Calculated properties

Task: estimate the r²SCAN+rVV10 result for the ligand transfer F* + SiBr4 → Br* + SiFBr3, which hands Br to a top Al atom (originally bonded to 6 F) on α-AlF3(01-12), six-coordinated site (in-plane supercell area: 1.92 nm2).
Answer: ZPE correction to E_ads before reaction 0.03 eV and ZPE correction to the reaction energy (separated reactants → separated products) 0.00 eV

Task: estimate the r²SCAN+rVV10 result for the reaction O-AlH2(NEtMe2)* + O3 → O-AlH(NEtMe2)(OOOH)* (oxidant's insertion; following O-H* + AlH3(NEtMe2) → O-AlH2(NEtMe2)* + H2; the grafted Al is bonded to one O of the surface) on α-cristobalite SiO2(101) with single silanols (one OH per surface Si) at 4.9 per nm² (1.63 nm² simulation cell).
Answer: ZPE(adsorbed state before reaction) − ZPE(separated reactants) 0.02 eV and ZPE correction to the reaction energy, separated reactants → product 0.21 eV

Q: What does r²SCAN+rVV10 give for the etch step (*N)2(*NH)Ge(NH2) + HCl(g) → (*N)2(*NH)GeCl + NH3(g) (HCl replacing NH2; Ge in place of the reacting Si atom) on (0001)-oriented β-Si3N4 covered by NH2 and NH species at respective areal densities of 6.0 and 6.0 per nm² (lateral cell size: 1.50 nm²) (remark: a proton is already shared or passed in the adsorbed state)?
A: The ΔE_ZPE of adsorption into the pre-reaction state is 0.17 eV.